{"formula": "monoclinic SbAsTe3", "sg": "P21/m, monoclinic", "xc": "r2SCAN+rVV10", "bulk modulus B_0 [GPa]": 29}